Crystal & System & Theory & Remark & Result \\
\hline
hydrogenation of the surface acac ligand to Hacac* by CH3CH2OH*, leaving CH3CH2O*, on Mo(110) & Hacac: acetylacetone (enol), acac: acetylacetonate & harmonic transition-state theory on optB88-vdW//rev-vdW-DF2 & the same calculation in rev-vdW-DF2 missed its lab check on barriers; a lower minimum lies just before the saddle & log10 of the forward rate constant in s⁻¹ at 200 °C, per site at unit coverages 11.5; log10 of the forward rate constant in s⁻¹ at 300 °C, per site at unit coverages 11.6; log10 of the forward rate constant in s⁻¹ at 400 °C, per site at unit coverages 11.7 \\
amorphous In-Zn-O with In:Zn = 1:2 & O atom (neighbours Zn at 2.02 Å (which has 4 O), Zn at 2.06 Å (4 O), Zn at 2.09 Å (4 O), In at 2.12 Å (5 O); 2.34 Å from the defect) at an O vacancy (charge +2; the missing O was bonded to 3 In and 2 Zn; nearest metals Zn at 2.2 Å, In at 2.4 Å, In at 2.4 Å, Zn at 2.4 Å and In at 2.6 Å) & r²SCAN & not checked against measurements; a learned potential made the glass; without the cell's charged background, about 0.2 eV higher per unit of positive charge; with the core hole its sign may differ & initial-state oxygen 1s core-electron binding energy minus its mean value in the film without defects 0.60 eV; O 1s BE shift (initial state only, same atom, defective minus pristine) 1.00 eV \\
isolated neutral Cl–Sc diatomic system & lowest state found, referenced to the free atoms & scalar-relativistic PBE0 & not checked against measurements & interaction energy ΔE_int at 0.45 Å 1074.2 eV; interaction energy ΔE_int at 0.5 Å 808.4 eV; interaction energy ΔE_int at 0.6 Å 488.0 eV; interaction energy ΔE_int at 0.7 Å 314.2 eV; interaction energy ΔE_int at 0.8 Å 198.1 eV; interaction energy ΔE_int at 0.9 Å 123.1 eV \\
GaAs(110), with one OH on each top Ga and one H on each top As & surface O atom (bonded to H and Ga, and to Hf of the adsorbate; level with the adsorbate-free surface's top heavy atom) beside the adsorbed product of the step O-H* + HfCl4 → O-HfCl3* + HCl, coverage 0.74 per nm² & r²SCAN on r²SCAN+rVV10 geometries & the surface is metastable, as it has a lower form; the product may have lower forms & ground-state QTAIM charge of O -1.28 e; Bader charge on core-ionised O, counting the hole's positive charge -0.84 e \\
polar orthorhombic (Pca21) ZrO2 with Ca on 3.12% of the cation sites and compensating vacancies on 1.56% of the O sites & (111) film at +2% biaxial strain, one quasi-random Zr31CaO63 cell & r²SCAN+rVV10 & not checked against measurements & lattice constant a 5.317 angstrom; b-axis lattice constant 5.107 angstrom; lattice constant c 5.132 angstrom \\
OH-terminated α-Al2O3(0001) with 15.3 bridging OH nm⁻² & band of the bend of OH bonded to two Al (the 3rd highest in wavenumber of 3 such; one mode per cell) at the reacting site after the step O-H* + Hf(OMe)4 → O-Hf(OMe)3* + MeOH, computational cell 1.4 nm² in area & GGA-PBEsol & such values missed their lab check in r2SCAN+rVV10; the product may have lower forms & ω_harm 1036 cm^-1 \\
SiBr2I(ads) → SiBrI(ads) + Br(ads) on Si-terminated Mo5Si3(110) & - & optB88-vdW//rev-vdW-DF2 & not checked against measurements & reaction energy with each species adsorbed separately -0.94 eV \\
melt-quenched amorphous InGaZnO4 (quench rate 3 K/ps) & O atom (bonded to 1 In, 1 Ga and 2 Zn at 1.85 to 2.42 Å), quenched structure 3, no defects & HSE06 on r²SCAN geometries & such values missed their lab check; a learned potential made the glass; the sign means little, as η is near 1 & ¹⁷O quadrupolar coupling constant C_Q -2.63 MHz \\
gaseous Co(acac)2 & name: bis(acetylacetonato)cobalt & ωB97M-V//ωB97X-D3(BJ) & - & electronic spin-state splitting E_doublet − E_quartet 0.43 eV \\
atomic Cu adlayer on copper (111) & slab area 0.9 × 10⁻¹⁴ cm² per cell & rev-vdW-DF2 & lies above a mixture of thinner and denser layers in rev-vdW-DF2 & work function for an areal density of 20.0 adsorbates per nm² 5.11 eV; mean Bader partial charge summed over each adsorbate, at 20.0 adsorbates per square nanometer -0.02 e \\
pristine TiN (100) facet & N atom (bonded to 2 C, and to Ti of the surface) of intact adsorbed pyridine, adsorbate coverage of 0.86 per nm² & RPBE ΔSCF on r²SCAN+rVV10 geometries & its lab check passed, but had no case like this & N 1s binding energy (referenced to the Fermi level, calibrated to one measured line) 397.84 eV; N 1s BE shift from the substrate signal 0.62 eV \\
amorphous oxide with a metal composition of In:Ga:Zn = 3:1:2 & O atom (bonded to 1 In and 2 Ga; 2.80 Å from the defect) at interstitial H (charge -1; as H on metal; nearest metals Ga at 1.8 Å, In at 1.8 Å, Zn at 2.9 Å, In at 3.0 Å and In at 3.3 Å) & HSE06 on r²SCAN geometries & such values missed their lab check; a learned potential made the glass; usually not the lowest form at this charge & ¹⁷O quadrupolar coupling constant C_Q 5.36 MHz \\
the reaction Ta(NH2)I2* → Ta(NH)I2* + H* on N-terminated ε-TaN(10-11) & - & optB88-vdW//rev-vdW-DF2 & the same calculation in rev-vdW-DF2 missed its lab check & energy barrier for the surface reaction from the adsorbed initial state 0.75 eV \\
bare m-ZrO2(-111) surface & F atom (bonded to 2 Zr of the surface) of reacted SiF4 (split into F3Si (on O and Zr) and F (on Zr)), adsorbate coverage of 0.75 per nm² & r²SCAN on r²SCAN+rVV10 geometries & other products may be lower & ground-state QTAIM charge of F -0.78 e; Bader charge on core-ionised F, counting the hole's positive charge -0.03 e; extra electrons in the adsorbate's Bader volumes with the core hole relative to the ground state (overestimate of charge transfer) 0.23 \\
one Fe atom on free-standing monolayer 1H-MoS2 with O in place of one S of the upper face & - & rev-vdW-DF2 on r²SCAN+rVV10 geometries & the same calculation in r2SCAN+rVV10 missed its lab check & E_b at the lowest-energy site, relative to the free atom (positive = bound) 2.32 eV; saddle-point energy for passing through, measured from the free-atom limit 0.43 eV; most favourable site energy, adatom on the perfect sheet taken as zero -0.03 eV; transition-state energy for passing through the sheet, relative to an adatom on the pristine sheet 2.71 eV \\
antipolar orthorhombic (Pbca) ZrO2 doped with 18.8 cat.% Sm, charge-compensated by oxygen vacancies on 4.69% of the O sites & stress-free, Zr26Sm6O61 SQS supercell, one configuration & r²SCAN+rVV10 & a more distorted form of the stress-free antipolar phase is lower & volume per cation site 35.06 Å3 \\